Computed values

Compound & Space group & System & Functional & Remark & Result \\
\hline
Sc20Al80 with an amorphous structure & - & melt-quenched & r2SCAN on PBEsol geometries & a learned potential made the glass & N(EF) 0.46 states/(eV atom) \\
RuAl & Pm-3m & free-standing 1.9 nm thick (110) film, 9 atomic layers, with 7.9 O atoms/nm² adsorbed in an ordered layer on the top face & PBEsol on rescaled r2SCAN geometries & functionals differ widely on its moments & DOS(EF) normalised by the number of atoms in the conductor 0.849 states/(eV atom) \\